DFT results

At the HSE06 level, a (001)-oriented slab of intermetallic Co2Pt (roughly 11 Å in thickness, outermost Co sites occupied by Rh) shows a work function of 5.11 eV. At the LDA level, intermetallic Mg2Zr2Zn(101) (I4/mmm) (9.3 Å thick film) shows a work function of 3.63 eV. According to HSE06, intermetallic Ag2Cu2In(10-11) (R-3m) (10.0 Å thick film) has a work function of 3.97 eV. At the HSE06 level, Ba2TaS2Se2(001) (I4/mmm) (16.1 Å thick film) shows a work function of 3.16 eV.